a-W61Ir34Pt5 by DFT (r2SCAN) (remark: a learned potential made the glass) → density 19.68 g/cm³, mean coordination 12.3, mean bond length 2.812 Å, formation energy 0.102 eV/atom
a-Ge49Sb20S31 by r2SCAN+rVV10 (remark: a learned potential made the glass) → density 4.630 g/cm³, Young's modulus 46.8 GPa, mean coordination 3.23, mean bond length 2.499 Å, formation energy -0.0246 eV/atom
amorphous 80.9SiO2-12.4Al2O3-6.7ZrO2 (mol%) by r2SCAN+rVV10 (remark: a learned potential made the glass) → density 2.528 g/cm³, Young's modulus 72.6 GPa, mean coordination of the cations 4.13, mean bond length 1.692 Å, formation energy -3.02 eV/atom
amorphous 46Al2O3-45.3SrO-8.8SiO2 (mol%) by r2SCAN+rVV10 (remark: a learned potential made the glass) → density 3.473 g/cm³, Young's modulus 90.0 GPa, mean coordination of the cations 4.98, mean bond length 2.126 Å, formation energy -3.25 eV/atom
amorphous 68SiO2-26.7Al2O3-5.3Y2O3 (mol%) by a learned potential → density 2.660 g/cm³, number density 72.88 atoms/nm³, mean coordination of the cations 4.303
amorphous 66.7SiO2-33.3Ta2O5 (mol%) by r2SCAN+rVV10 (remark: a learned potential made the glass) → density 4.958 g/cm³, Young's modulus 76.5 GPa, mean coordination of the cations 4.72, mean bond length 1.805 Å, formation energy -2.98 eV/atom
amorphous 87.6ZnO-6.7Ga2O3-5.6Al2O3 (mol%) by r2SCAN+rVV10 (remark: a learned potential made the glass) → density 5.187 g/cm³, Young's modulus 92.6 GPa, mean coordination of the cations 4.17, mean bond length 1.948 Å, formation energy -1.79 eV/atom
a-Si0.78La0.22O1.046N0.563 by r2SCAN+rVV10 (remark: a learned potential made the glass) → density 3.647 g/cm³, Young's modulus 103 GPa, mean coordination of the cations 4.66, mean bond length 1.975 Å, formation energy -2.44 eV/atom
amorphous Ta61Ni26La13 by DFT (r2SCAN) (remark: a learned potential made the glass) → density 12.80 g/cm³, mean coordination 12.1, mean bond length 2.963 Å, formation energy 0.0628 eV/atom
a-Si0.7Y0.3O0.411N0.959 by r2SCAN+rVV10 (remark: a learned potential made the glass) → density 3.734 g/cm³, Young's modulus 153 GPa, mean coordination of the cations 4.69, mean bond length 1.988 Å, formation energy -1.90 eV/atom
a-Sb46Ge24Se30 by r2SCAN+rVV10 (remark: a learned potential made the glass) → density 5.488 g/cm³, Young's modulus 31.0 GPa, mean coordination 2.98, mean bond length 2.665 Å, formation energy -0.00568 eV/atom
a-As40Ga15S45 by a learned potential → density 3.577 g/cm³, number density 39.27 atoms/nm³, mean coordination 2.783
a-As5S46Te44Se5 by r2SCAN+rVV10 (remark: a learned potential made the glass) → density 4.214 g/cm³, Young's modulus 15.5 GPa, mean coordination 2.17, mean bond length 2.479 Å, formation energy 0.112 eV/atom
amorphous Si79Zr21 oxynitride with 71% N by r2SCAN+rVV10 (remark: a learned potential made the glass) → density 3.515 g/cm³, Young's modulus 171 GPa, mean coordination of the cations 4.32, mean bond length 1.833 Å, formation energy -1.68 eV/atom
a-Co50Fe40Hf10 by DFT (r2SCAN) (remark: a learned potential made the glass) → density 9.354 g/cm³, mean coordination 12.6, mean bond length 2.611 Å, formation energy -0.000818 eV/atom
amorphous Pb19Te81 oxide by r2SCAN+rVV10 (remark: a learned potential made the glass) → density 6.098 g/cm³, Young's modulus 37.4 GPa, mean coordination of the cations 4.43, mean bond length 2.130 Å, formation energy -1.14 eV/atom
amorphous 20.4Ga2O3-20.4In2O3-40.8SiO2-18.3ZnO (mol%) by r2SCAN+rVV10 (remark: a learned potential made the glass) → density 4.872 g/cm³, Young's modulus 90.9 GPa, mean coordination of the cations 4.71, mean bond length 1.927 Å, formation energy -2.20 eV/atom
amorphous 66.7ZrO2-20Nb2O5-13.3La2O3 (mol%) by r2SCAN+rVV10 (remark: a learned potential made the glass) → density 5.456 g/cm³, Young's modulus 103 GPa, mean coordination of the cations 6.51, mean bond length 2.180 Å, formation energy -3.45 eV/atom
a-Fe78P12Ta10 by DFT (r2SCAN) (remark: a learned potential made the glass) → density 8.688 g/cm³, mean coordination 12.4, mean bond length 2.607 Å, formation energy -0.0318 eV/atom
a-Ca70Zr22La8 by DFT (r2SCAN) (remark: a learned potential made the glass) → density 2.563 g/cm³, mean coordination 12.2, mean bond length 3.768 Å, formation energy 0.168 eV/atom
a-Si0.69Zr0.24B0.07O0.786N0.786 by r2SCAN+rVV10 (remark: a learned potential made the glass) → density 3.438 g/cm³, Young's modulus 135 GPa, mean coordination of the cations 4.37, mean bond length 1.828 Å, formation energy -2.06 eV/atom
a-Fe82B13Nb5 by DFT (r2SCAN) (remark: a learned potential made the glass) → density 7.544 g/cm³, mean coordination 12.3, mean bond length 2.533 Å, formation energy 0.0752 eV/atom
amorphous Cu45Zr19P18Pt18 by DFT (r2SCAN) (remark: a learned potential made the glass) → density 9.620 g/cm³, mean coordination 11.2, mean bond length 2.702 Å, formation energy -0.487 eV/atom
amorphous 68.3SiO2-25.4Al2O3-6.3TiO2 (mol%) by a learned potential → density 2.425 g/cm³, number density 71.21 atoms/nm³, mean coordination of the cations 4.121